First-principles data

one Rh adatom on unsupported graphene with a four-atom hole (a C and its three first neighbours) whose 6 dangling bonds are each passivated by one H (adatom at its binding site) was studied in r2SCAN+rVV10 (remark: this method missed its lab check), where its distance of the atom from the monolayer mid-plane equals 0.73 angstrom.